Calculated properties

According to DFT-PBE, NaCrN2 (I-42d) (+1.6% biaxial strain in the (001) plane) has a density of states within about 0.2 eV of the Fermi level of 0.374 states/eV per atom, a spin polarisation near the Fermi level of 57.89 %, a largest spin moment on one atom of 1.066 μB, an energy relative to the unstrained cell of 1.721 meV/atom and a mean in-plane stress, positive in tension of 1.377 GPa.
According to DFT-PBEsol, GePbCSn (P3m1, no. 156) has a density of states within about 0.2 eV of the Fermi level of 0.509 states/eV per atom and a mean Fermi velocity of 6.625 10⁵ m/s.